C-type yttria, Fe replacing Y, charge +1, spin 2, on the Y site with 6 O at a mean 2.28 Å, about Ci symmetry, nucleus: Y with 6 O at 2.22 to 2.39 Å, 3.43 Å from the atom with the most spin, mean of 2 alike by HSE06 (remark: hardly checked against measurements for such a metal; the isotropic part lacks core polarization) -> ⁸⁹Y hyperfine A-tensor eigenvalue of smallest magnitude -1.36 MHz, intermediate-magnitude principal value of the ⁸⁹Y hyperfine tensor -1.51 MHz, largest-magnitude principal component of A(⁸⁹Y) -2.21 MHz